Crystal  System  Theory  Remark  Absolute electrostatic potential energy difference between the vacuum regions on either side of the slab [eV]
a free-standing (010) film of 6 cation layers cut from monoclinic (P21/c) Hf0.5Zr0.5O2  Hf and Zr in alternate planes, with 1 HF taken up on each face per 27 Å² cell  LDA on r2SCAN+rVV10 geometries  not checked against measurements; sensitive to the arrangement of H  0.00